{"formula": "MoSi2-type Cr2Al", "case": "+1.6% biaxial strain in the (110) plane, other dimensions held", "xc": "HSE06 hybrid DFT", "lowest zone-centre optic mode frequency (negative when imaginary) [1/cm]": 234.5}
{"formula": "Ca2MgO3", "sg": "P-3m1", "xc": "r2SCAN meta-GGA", "remark": "without LO-TO splitting", "maximum zone-center phonon frequency (no LO-TO splitting) [1/cm]": 571}
{"formula": "MgHgZn2Te4", "sg": "P3m1", "xc": "DFT (PBEsol)", "remark": "without LO-TO splitting", "maximum zone-center phonon frequency (no LO-TO splitting) [1/cm]": 273}
{"formula": "chalcopyrite ZnSnN2", "sg": "I-42d", "case": "at 5 GPa", "xc": "DFT (PBEsol)", "remark": "without LO-TO splitting", "maximum zone-center phonon frequency (no LO-TO splitting) [1/cm]": 664}